Simulation summary

In5Pd6Y (#65); r²SCAN; imaginary part of the interband dielectric function at 0.5 eV: 60; imaginary part of the interband dielectric function at 0.75 eV: 41; imaginary part of the interband dielectric function at 1 eV: 33; imaginary part of the interband dielectric function at 1.25 eV: 16; imaginary part of the interband dielectric function at 1.5 eV: 13; imaginary part of the interband dielectric function at 2 eV: 14
AlRu4Ti3 (#47); r²SCAN; imaginary part of the interband dielectric function at 0.5 eV: 36; imaginary part of the interband dielectric function at 0.75 eV: 13; imaginary part of the interband dielectric function at 1 eV: 8.3; imaginary part of the interband dielectric function at 1.25 eV: 6.5; imaginary part of the interband dielectric function at 1.5 eV: 16; imaginary part of the interband dielectric function at 2 eV: 32
CuHfSi2 (#129); r²SCAN; imaginary part of the interband dielectric function at 0.5 eV: 36; imaginary part of the interband dielectric function at 0.75 eV: 22; imaginary part of the interband dielectric function at 1 eV: 21; imaginary part of the interband dielectric function at 1.25 eV: 22; imaginary part of the interband dielectric function at 1.5 eV: 28; imaginary part of the interband dielectric function at 2 eV: 21
PtIrCaGe2 (#119); r²SCAN; imaginary part of the interband dielectric function at 3 eV: 11; imaginary part of the interband dielectric function at 5 eV: 6.9
In4AuPt3Sr2 (#115); r²SCAN; imaginary part of the interband dielectric function at 0.5 eV: 69; imaginary part of the interband dielectric function at 0.75 eV: 58; imaginary part of the interband dielectric function at 1 eV: 34; imaginary part of the interband dielectric function at 1.25 eV: 29; imaginary part of the interband dielectric function at 1.5 eV: 22; imaginary part of the interband dielectric function at 2 eV: 14
Sn2Mg2SrBa (#164); r²SCAN; imaginary part of the interband dielectric function at 0.5 eV: 0.57; imaginary part of the interband dielectric function at 0.75 eV: 3.1; imaginary part of the interband dielectric function at 1 eV: 4.5; imaginary part of the interband dielectric function at 1.25 eV: 13; imaginary part of the interband dielectric function at 1.5 eV: 24; imaginary part of the interband dielectric function at 2 eV: 23
Hf6Pd7Al16 (Fm-3m); r²SCAN; imaginary part of the interband dielectric function at 3 eV: 16; imaginary part of the interband dielectric function at 5 eV: 9.2
Ga8Cu2Ni (#12); r²SCAN; imaginary part of the interband dielectric function at 3 eV: 14; imaginary part of the interband dielectric function at 5 eV: 5.2
Ta6O13 (#12); r²SCAN; imaginary part of the interband dielectric function at 0.5 eV: 14; imaginary part of the interband dielectric function at 0.75 eV: 7.8; imaginary part of the interband dielectric function at 1 eV: 4.7; imaginary part of the interband dielectric function at 1.25 eV: 4.9; imaginary part of the interband dielectric function at 1.5 eV: 5.0; imaginary part of the interband dielectric function at 2 eV: 1.7
Au2Ca5Ge2 (#64); r²SCAN; imaginary part of the interband dielectric function at 0.5 eV: 52; imaginary part of the interband dielectric function at 0.75 eV: 29; imaginary part of the interband dielectric function at 1 eV: 25; imaginary part of the interband dielectric function at 1.25 eV: 13; imaginary part of the interband dielectric function at 1.5 eV: 9.4; imaginary part of the interband dielectric function at 2 eV: 9.3
Nb10Ge6P (P-31m); r²SCAN; imaginary part of the interband dielectric function at 3 eV: 16; imaginary part of the interband dielectric function at 5 eV: 14
Cu2BaGe2 (#139); r²SCAN; imaginary part of the interband dielectric function at 3 eV: 8.8; imaginary part of the interband dielectric function at 5 eV: 7.4
SnTi4Hf (#191); r²SCAN; imaginary part of the interband dielectric function at 0.5 eV: 42; imaginary part of the interband dielectric function at 0.75 eV: 32; imaginary part of the interband dielectric function at 1 eV: 41; imaginary part of the interband dielectric function at 1.25 eV: 34; imaginary part of the interband dielectric function at 1.5 eV: 31; imaginary part of the interband dielectric function at 2 eV: 25
Ni7Cr (#123); r²SCAN; imaginary part of the interband dielectric function at 3 eV: 12; imaginary part of the interband dielectric function at 5 eV: 4.6
IrRhCa2Ge2 (#72); r²SCAN; imaginary part of the interband dielectric function at 3 eV: 9.4; imaginary part of the interband dielectric function at 5 eV: 7.1
Sn2SrBaSb (#44); r2SCAN+rVV10; imaginary part of the interband dielectric function at 3 eV: 12; imaginary part of the interband dielectric function at 5 eV: 6.5